- MgPb2SnTe3S (Pm, monoclinic): HSE (remark: doubtful) mean electron mass 0.26 electron masses
- PdLi6 (R-3m, rhombohedral): r²SCAN density 2.139 g/cm³, mean distance to the nearest neighbour 2.565 Å, lattice constant a 4.492 Å, lattice constant c 19.73 Å, mean distance from the Li site to its first shell of neighbours 2.886 Å
- MgZnTiO4 (Cm, monoclinic): r²SCAN mean distance from the Ti site to its 6 nearest neighbours 1.989 Å
- MgAl2GeO6 (R-3, rhombohedral): MACE-MPA-0 (machine-learned potential) energy of formation -2.68 eV per atom